DFT results

rutile GeO2 (P42/mnm) with W on 4.17% of the Ge sites (1.5×10²¹ cm⁻³), periodic array of neutral dopants, at the undoped r2SCAN lattice, site symmetry mmm, no spin-orbit coupling / HSE06 on r2SCAN geometries (remark: not checked against measurements; another form is close in energy, and other methods may prefer it) / band center of the lowest minority-spin W d-derived CB state above the valence-band maximum 5.33 eV / lowest minority-spin conduction-band W d level, bottom relative to E_VBM 5.28 eV / top of the lowest minority-spin W d level in the conduction band above the valence band edge 5.35 eV / percent occupancy of the lowest minority-spin W d resonant level in the conduction band 0.0 % / PDOS weight on W of the lowest minority-spin W-d conduction-band level 68 %